Compound  Symmetry  Functional  Result
Co4Mn3Ge(105)  I4/mmm  DFT (r2SCAN)  work function 4.2 eV
GaAgCs2Br4Cl2  I4/mmm  r2SCAN+rVV10  shear modulus 14 GPa; Young's modulus 37 GPa